First-principles data

an N vacancy with added F near the interface of Si2N2O on Si(001), 0.2 Å into the Si from interface 1 by HISS (remark: one site in one model; one charge is only metastable; the same calculation in HSE06 missed its lab check) => ε(0/-1) − E_VBM, Si 2.20 eV, ε(0/-2) − E_VBM, Si 2.07 eV, ε(-1/-2) − E_VBM, Si 1.93 eV
amorphous TiSi2O6, one N2 molecule, at one cell's bottleneck, in a ring of 3 Ti, 4 Si and 7 O atoms, centred 2.21 Å from the nearest atom of the undisturbed glass, closest contact N to O 2.49 Å by transition-state theory on r2SCAN+rVV10 (remark: not checked against measurements; a learned potential made the glass; uncertain by an order of magnitude or more; a real film may be far more permeable) => log10 of that cell's dilute-gas permeability in mol/(m s Pa) at 25 °C -35.9, log10 of that cell's dilute-gas permeability in mol/(m s Pa) at 200 °C -28.2, log10 of that cell's dilute-gas permeability in mol/(m s Pa) at 400 °C -24.2, log10 of that cell's dilute-gas permeability in mol/(m s Pa) at 900 °C -20.1
C2H4(ads) on (Al,Rh)-terminated RhAl(110) with Al(CH3)(ads) already present at 4.0 nm⁻², A = 1.01 nm² by rev-vdW-DF2 (remark: this method missed its lab check on clean surfaces; the layer rearranges into a lower form than its reference) => ΔE_ads (negative for stable adsorption) -1.00 eV, adsorption energy penalty vs. the clean surface (positive = weaker binding) 0.10 eV
pseudomorphic Al0.25Ga0.75N/GaN(0001), N atom (bonded to 3 Ga at 1.91 to 1.97 Å and 1 Al at 1.93 Å; 2.3 Å from the defect's centre; 1.6 Å into the Al0.25Ga0.75N from the interface at the N face (000-1) of GaN) at interstitial H (charge -1; 0.3 Å into the Al0.25Ga0.75N from the interface at the N face (000-1) of GaN) in a stack by PBEsol ΔSCF on HSE06 geometries (remark: atoms' shifts narrowly missed their lab check; one small model of the interface; the alloy is an ordered stand-in; includes this model's interface dipole) => shift in the nitrogen 1s core-electron binding energy from its mean inside the pristine GaN -0.83 eV, initial-state (IS) core-level shift ΔE_IS of N 1s, with the mean binding energy inside the defect-free GaN taken as zero -0.93 eV, ΔE_B(N 1s), final-state component, referred to the average line inside the GaN in the defect-free structure 0.10 eV